{"formula": "CdCu2GeSe3Te", "sg": "Cm", "case": "+1% strain applied along the [010] axis", "xc": "vdW-DF3-opt2", "ΔE vs. the undeformed cell [meV per atom]": 0.352, "σ (uniaxial, tension positive) [GPa]": 0.543}
{"formula": "ordered Sr0.25Ca0.75O", "sg": "Pm-3m", "case": "(001) biaxial strain, ε_∥ = +3%, ε_⊥ = 0", "xc": "vdW-DF-C09", "ΔE vs. the undeformed cell [meV per atom]": 20.03, "mean in-plane stress σ_∥ (positive = tensile) [GPa]": 6.710}
{"formula": "Sr4Ti3O10", "sg": "I4/mmm", "case": "+0.8% biaxial strain in the (110) plane", "xc": "rigid-ion Morse (force field)", "ΔE vs. the undeformed cell [meV per atom]": 1.541, "mean in-plane stress σ_∥ (positive = tensile) [GPa]": 2.376}
{"formula": "FeNbTi2V2", "sg": "C2/m", "case": "(100) biaxial strain, ε_∥ = -4.5%, ε_⊥ = 0", "xc": "HSE06", "ΔE vs. the undeformed cell [meV per atom]": 88.44, "mean in-plane stress σ_∥ (positive = tensile) [GPa]": -23.37}
{"formula": "Pb3CdSe4", "sg": "C2/m", "case": "-2.25% biaxial strain in the (010) plane, other dimensions held", "xc": "SevenNet-0 (machine-learned potential)", "ΔE vs. the undeformed cell [meV per atom]": 9.997, "mean in-plane stress σ_∥ (positive = tensile) [GPa]": -2.686}
{"formula": "Al2GaN3", "sg": "P-3m1", "case": "-1% strain applied along the [11-20] axis", "xc": "PBEsol", "ΔE vs. the undeformed cell [meV per atom]": 1.467, "σ (uniaxial, tension positive) [GPa]": -5.095}
{"formula": "ordered Sc0.75Ga0.25N", "sg": "Cmmm", "case": "(010) biaxial strain, ε_∥ = -1.5%, ε_⊥ = 0", "xc": "PBEsol", "ΔE vs. the undeformed cell [meV per atom]": 8.785, "mean in-plane stress σ_∥ (positive = tensile) [GPa]": -8.684}
{"formula": "AlInN4Sc2", "sg": "Cmmm", "case": "(100) biaxial strain, ε_∥ = -3%, ε_⊥ = 0", "xc": "PBEsol", "ΔE vs. the undeformed cell [meV per atom]": 34.69, "mean in-plane stress σ_∥ (positive = tensile) [GPa]": -17.95}
{"formula": "hcp Al", "sg": "P63/mmc", "case": "+2.4% shear strain between [1-100] and [0001]", "xc": "EAM (force field)", "ΔE vs. the undeformed cell [meV per atom]": 0.743, "τ [GPa]": 0.584}
{"formula": "MoTa4Ti", "sg": "C2/m", "case": "-0.75% strain applied along the [100] axis", "xc": "PET-OMat-S (machine-learned potential)", "ΔE vs. the undeformed cell [meV per atom]": 0.454, "σ (uniaxial, tension positive) [GPa]": -1.093}
{"formula": "SnGeSi", "sg": "P3m1", "case": "+2% biaxial strain in the (0001) plane, other dimensions held", "xc": "HSE06", "ΔE vs. the undeformed cell [meV per atom]": 10.07, "mean in-plane stress σ_∥ (positive = tensile) [GPa]": 2.986}
{"formula": "BaBiFMg", "sg": "P4/nmm", "case": "-1% biaxial strain parallel to (001)", "xc": "PBEsol", "ΔE vs. the undeformed cell [meV per atom]": 1.093, "mean in-plane stress σ_∥ (positive = tensile) [GPa]": -0.680}
{"formula": "C4HfSiTi2", "sg": "P3m1", "case": "(0001) biaxial strain, ε_∥ = +1.6%, ε_⊥ = 0", "xc": "TM", "ΔE vs. the undeformed cell [meV per atom]": 7.738, "mean in-plane stress σ_∥ (positive = tensile) [GPa]": 6.072}
{"formula": "CdPb2Se4Sn", "sg": "R3m", "case": "-0.8% strain applied along the [0001] axis", "xc": "r2SCAN", "ΔE vs. the undeformed cell [meV per atom]": 0.293, "σ (uniaxial, tension positive) [GPa]": -0.418}
{"formula": "CGe5Sn2", "sg": "Cmm2", "case": "(100) biaxial strain, ε_∥ = +1.6%, ε_⊥ = 0", "xc": "GFN1-xTB (tight binding)", "ΔE vs. the undeformed cell [meV per atom]": 6.565, "mean in-plane stress σ_∥ (positive = tensile) [GPa]": 2.768}
{"formula": "CoZr3", "sg": "Cmcm", "case": "+0.75% shear, axes [010] and [001]", "xc": "PET-OMAD-S (machine-learned potential)", "ΔE vs. the undeformed cell [meV per atom]": 0.103, "τ [GPa]": 0.226}